DFT results

r2SCAN+rVV10 on rescaled r2SCAN geometries predicts that Cl trapped at a vacancy of P in molybdenum monophosphide (P6̄m2, No. 187) (Cl neighbouring 6 Mo and 2 P, vacancy creation included, Cl from HCl precursor giving off H₂, P removed to its elemental phase) (remark: not checked against measurements) has a solution energy E_sol excluding zero-point energy of 3.87 eV and a solution energy with zero-point vibrational energy (ZPVE) evaluated at the r2SCAN level of 3.88 eV.